DFT results

Fe₉In₂GeC₃ (P3̄m1, #164) by LAK => density of states within about 0.4 eV of the Fermi level 0.623 states/eV per atom, spin polarisation near the Fermi level -58.48 %, largest spin moment on one atom 2.309 μB